HISS+SOC gives Ta4Cr3 in P6/mmm (+1.2% uniaxial strain along [0001]) a volume of 15 Å³ per atom.
optPBE-vdW predicts that Lu3S2Sb2Y in Cm, no. 8 has a density of states within about 0.2 eV of the Fermi level of 0.386 states/eV per atom.
DD-RSH-CAM predicts that K4CdP2 in R-3m has a computed smallest direct gap of 2.118 eV.
PBEsol gives AgCsF6Pb in P312, no. 149 (same cell size and shape as CsNaPbF6) a lowest optical phonon at the zone centre (negative if imaginary) of 14.04 cm⁻¹.
r²SCAN+rVV10 gives NiPt2B3 in C2/m an energy of formation of -0.2 eV per atom.
HSE06 gives MgZnP in C2/m (remark: without LO-TO splitting) a top optical phonon of 332 cm⁻¹.
LDA+SOC gives Ag3TaS3Te in R3m (remark: doubtful: it includes the strain energy of another functional's geometry) an energy of formation of -0.4 eV per atom.
BLYP gives NaIn2Br3 in Immm a bulk modulus of 14 GPa.